Crystal, Symmetry, Case, Method, Result, measured
WZ indium(III) arsenide, -, -, DFT-r2SCAN, volumetric mass density 5.530 g cm⁻³; average distance from each atom to its closest neighbor 2.643 angstrom; length of lattice vector a 4.311 angstrom; cell length c 7.081 angstrom; average distance from the As site to its 4 nearest neighbors 2.645 angstrom, a = 4.274 Å (wurtzite); InAs (F-43m): density = 5.666 g/cm³
Pb4C3Ge, R3m, -, rev-vdW-DF2, volumetric mass density 8.821 g cm⁻³; average distance from each atom to its closest neighbor 2.369 angstrom; length of lattice vector a 3.891 angstrom; cell length c 40.38 angstrom; mean radius of the first coordination shell around the lead site 2.351 angstrom, -
titanium nitride fluoride (TiNF), F4̄3m, -, DFT-PBEsol, volumetric mass density 4.646 g cm⁻³; average distance from each atom to its closest neighbor 2.109 angstrom; length of lattice vector a 4.872 angstrom; average distance from the Ti site to its 8 nearest neighbors 2.109 angstrom, -
Cd₂NF, P3̄m1, -, DFT-r2SCAN, volumetric mass density 7.265 g cm⁻³; average distance from each atom to its closest neighbor 2.391 angstrom; length of lattice vector a 3.384 angstrom; cell length c 5.943 angstrom; average distance from the Cd site to its 6 nearest neighbors 2.461 angstrom, -
CdZnSe2, P3m1, -, DFT-PBEsol, volumetric mass density 5.508 g cm⁻³; average distance from each atom to its closest neighbor 2.511 angstrom; length of lattice vector a 4.131 angstrom; cell length c 13.70 angstrom; average distance from the Se site to its 4 nearest neighbors 2.546 angstrom, -
Ta₃VSe₁₆I₂, F222, -, DFT-PBEsol, volumetric mass density 6.238 g cm⁻³; average distance from each atom to its closest neighbor 2.509 angstrom; length of lattice vector a 12.66 angstrom; cell parameter along the b axis 13.31 angstrom; cell length c 13.34 angstrom; average distance from the V site to its 8 nearest neighbors 2.565 angstrom, -
AuBiAsCl, R3m, -, DFT-PBEsol, volumetric mass density 8.574 g cm⁻³; average distance from each atom to its closest neighbor 2.752 angstrom; length of lattice vector a 3.857 angstrom; cell length c 23.28 angstrom; average distance from the Bi site to its 7 nearest neighbors 2.985 angstrom, -
Ca2SrSnF8, P4mm, -, PBE+D3(BJ), volumetric mass density 3.927 g cm⁻³; average distance from each atom to its closest neighbor 2.251 angstrom; length of lattice vector a 4.420 angstrom; cell length c 9.492 angstrom; average distance from the Sr site to its 5 nearest neighbors 2.333 angstrom, -
mercury(II) bromide (HgBr₂), P4₂/nmc, -, rev-vdW-DF2, volumetric mass density 5.987 g cm⁻³; average distance from each atom to its closest neighbor 2.668 angstrom; length of lattice vector a 4.184 angstrom; cell length c 11.42 angstrom; average distance from the Br site to its 2 nearest neighbors 2.668 angstrom, "HgBr2 (rhombic, Cmc21): density = 6.05 g/cm³"
MgLu₂O₄, I4/mmm, -, DFT-PBE, volumetric mass density 8.950 g cm⁻³; length of lattice vector a 3.759 angstrom; cell length c 11.51 angstrom; average distance from the Lu site to its 9 nearest neighbors 2.523 angstrom, -
NbMnB2, Amm2, spins alternating (100) planes, DFT-PBE, volumetric mass density 7.045 g cm⁻³; average distance from each atom to its closest neighbor 2.041 angstrom, -
gallium(III) phosphide (GaP), -, -1% uniaxial strain along [110], DFT-PBEsol, volumetric mass density 4.170 g cm⁻³; average distance from each atom to its closest neighbor 2.349 angstrom; distance from gallium to the closest atom in its first coordination shell 2.349 angstrom; longest Ga bond length in the first coordination shell 2.356 angstrom; avg. transverse strain ε_T 0.229 %, "unstrained GaP (zinc-blende, F-43m): density = 4.129 g/cm³ (X-ray density from lattice constant)"
AgGaSn₂O₆, R3, -, DFT-PBEsol, volumetric mass density 7.167 g cm⁻³; average distance from each atom to its closest neighbor 2.043 angstrom; length of lattice vector a 5.418 angstrom; cell length c 13.97 angstrom; average distance from the Ag site to its 3 nearest neighbors 2.236 angstrom, -
Hg₆S₅Se, C2/m, -, DFT-PBE, volumetric mass density 8.992 g cm⁻³; average distance from each atom to its closest neighbor 2.728 angstrom; length of lattice vector a 12.51 angstrom; cell parameter along the b axis 5.680 angstrom; cell length c 7.909 angstrom; lattice parameter β (conventional cell) 108.5 °, -
Hf₃CrN₄, Pm3̄m, -, DFT-PBE, volumetric mass density 11.83 g cm⁻³; average distance from each atom to its closest neighbor 2.243 angstrom; length of lattice vector a 4.487 angstrom; average distance from the Cr site to its 6 nearest neighbors 2.243 angstrom, -
Ca₂SnTiO₆, Amm2, -, DFT-PBE, volumetric mass density 4.377 g cm⁻³; average distance from each atom to its closest neighbor 2.009 angstrom; length of lattice vector a 7.884 angstrom; cell parameter along the b axis 5.637 angstrom; cell length c 5.851 angstrom; average distance from the Ca site to its 5 nearest neighbors 2.513 angstrom, -
MgCdIn4O8, F-43m, -2% uniaxial strain along [110], DFT-PBEsol, volumetric mass density 6.450 g cm⁻³; average distance from each atom to its closest neighbor 2.126 angstrom; distance from oxygen to the closest atom in its first coordination shell 2.055 angstrom; longest O bond length in the first coordination shell 2.217 angstrom; avg. transverse strain ε_T 0.661 %, -
Al₃NSb₂, I4̄m2, -, DFT-PBE, volumetric mass density 4.339 g cm⁻³; average distance from each atom to its closest neighbor 2.351 angstrom; length of lattice vector a 3.966 angstrom; cell length c 16.48 angstrom; average distance from the Sb site to its 4 nearest neighbors 2.624 angstrom, -
CuAl3, R-3m, -, DFT-PBE, volumetric mass density 3.949 g cm⁻³; average distance from each atom to its closest neighbor 2.668 angstrom; length of lattice vector a 2.834 angstrom; cell length c 26.20 angstrom; average distance from the Cu site to its 6 nearest neighbors 2.612 angstrom, -
ZrCu, P6̄m2, -, DFT-PBEsol, volumetric mass density 7.474 g cm⁻³; average distance from each atom to its closest neighbor 2.798 angstrom; length of lattice vector a 3.008 angstrom; cell length c 4.388 angstrom; average distance from the Zr site to its 12 nearest neighbors 2.903 angstrom, ZrCu (amorphous): density = 7.3 g/cm³ (melt-spun metallic glass ribbon)
CuAl, Pm3̄m, -, DFT-PBE, volumetric mass density 5.591 g cm⁻³; average distance from each atom to its closest neighbor 2.594 angstrom; length of lattice vector a 2.996 angstrom; average distance from the Al site to its 8 nearest neighbors 2.594 angstrom, CuAl (body-centered orthorhombic): density = 5.13 g/cm³
LaSc₆AlN₈, Pmm2, -, DFT-PBE, volumetric mass density 4.681 g cm⁻³; average distance from each atom to its closest neighbor 2.198 angstrom; length of lattice vector a 3.220 angstrom; cell parameter along the b axis 4.563 angstrom; cell length c 13.22 angstrom; average distance from the La site to its 6 nearest neighbors 2.473 angstrom, -
TaSTe, P6̄m2, -, r2SCAN+D3(BJ), volumetric mass density 8.252 g cm⁻³; average distance from each atom to its closest neighbor 2.636 angstrom; length of lattice vector a 3.466 angstrom; cell length c 13.18 angstrom; average distance from the Ta site to its 6 nearest neighbors 2.636 angstrom, -
Hg₂FI, I4mm, -, DFT-r2SCAN, volumetric mass density 7.412 g cm⁻³; average distance from each atom to its closest neighbor 2.373 angstrom; length of lattice vector a 4.747 angstrom; cell length c 10.88 angstrom; mean radius of the first coordination shell around the fluorine site 2.104 angstrom, -
LiHg, P6̄m2, -, DFT-PBE, volumetric mass density 8.368 g cm⁻³; average distance from each atom to its closest neighbor 2.854 angstrom; length of lattice vector a 3.377 angstrom; cell length c 4.169 angstrom; average distance from the Hg site to its 12 nearest neighbors 3.116 angstrom, -
BaPbNb₂O₆, P4/mmm, -, DFT-PBE, volumetric mass density 7.532 g cm⁻³; average distance from each atom to its closest neighbor 2.220 angstrom; length of lattice vector a 5.804 angstrom; cell length c 4.099 angstrom; average distance from the Pb site to its 12 nearest neighbors 2.897 angstrom, -
TaGe, P6₃/mmc, -, DFT-PBE, volumetric mass density 12.36 g cm⁻³; average distance from each atom to its closest neighbor 2.728 angstrom; length of lattice vector a 3.086 angstrom; cell length c 8.263 angstrom; average distance from the Ta site to its 6 nearest neighbors 2.728 angstrom, -
WReSe4, P21/m, -, rev-vdW-DF2, volumetric mass density 9.006 g cm⁻³; average distance from each atom to its closest neighbor 2.529 angstrom; length of lattice vector a 5.912 angstrom; cell parameter along the b axis 3.290 angstrom; cell length c 13.05 angstrom; lattice parameter β (conventional cell) 94.81 °, -
GaAl2As3, P3m1, -, DFT-PBEsol, volumetric mass density 4.218 g cm⁻³; average distance from each atom to its closest neighbor 2.457 angstrom; length of lattice vector a 4.014 angstrom; cell length c 9.829 angstrom; average distance from the As site to its 4 nearest neighbors 2.458 angstrom, -
ordered Ga₀.₂₅Al₀.₇₅N, Pm, Pm order with 38% unlike pairs, DFT-PBEsol, volumetric mass density 4.014 g cm⁻³; average distance from each atom to its closest neighbor 1.897 angstrom; length of lattice vector a 5.417 angstrom; cell parameter along the b axis 3.130 angstrom; cell length c 10.09 angstrom; lattice parameter β (conventional cell) 90.00 °, -
InBP2, P3m1, -, DFT-PBE, volumetric mass density 4.237 g cm⁻³; average distance from each atom to its closest neighbor 2.142 angstrom; length of lattice vector a 3.653 angstrom; cell length c 6.360 angstrom; average distance from the In site to its 4 nearest neighbors 2.476 angstrom, -
AuIn₃, P4₂/mnm, -, DFT (LDA), volumetric mass density 8.947 g cm⁻³; average distance from each atom to its closest neighbor 2.699 angstrom; length of lattice vector a 7.468 angstrom; cell length c 7.207 angstrom; average distance from the Au site to its 9 nearest neighbors 2.983 angstrom, -